{"compound": "AlCrMgS4", "space_group": "Imma, no. 74", "method": "hybrid DFT (HSE06)", "calculated direct gap Eg^dir [eV]": 3.01}
{"compound": "AsGaGe", "space_group": "Imm2, no. 44", "method": "hybrid DFT (HSE06)", "calculated direct gap Eg^dir [eV]": 1.12}
{"compound": "Ca2Ge2O10TiZr", "space_group": "P-1, no. 2", "method": "hybrid DFT (HSE06)", "calculated direct gap Eg^dir [eV]": 5.08}
{"compound": "Ba2LaO6Sb", "space_group": "R-3, no. 148", "method": "hybrid DFT (HSE06)", "calculated direct gap Eg^dir [eV]": 6.00, "theoretical density [g cm⁻³]": 6.54, "decomposition energy (negative if stable) [meV per atom]": -58}
{"compound": "CsNa2F3", "space_group": "Immm", "method": "hybrid DFT (HSE06)", "calculated direct gap Eg^dir [eV]": 7.83}
{"compound": "vanadium trifluoride", "space_group": "R-3c, no. 167", "method": "hybrid DFT (HSE06)", "calculated direct gap Eg^dir [eV]": 3.38, "theoretical density [g cm⁻³]": 3.32, "decomposition energy (negative if stable) [meV per atom]": -144, "experimental value": "density 3.36 g/cm³ (292 K, pycnometer)"}
{"compound": "AsPSiZn", "space_group": "Cc, no. 9", "method": "hybrid DFT (HSE06)", "calculated direct gap Eg^dir [eV]": 1.79}
{"compound": "LiO6SbTe", "space_group": "P-31c, no. 163", "method": "hybrid DFT (HSE06)", "calculated direct gap Eg^dir [eV]": 4.55}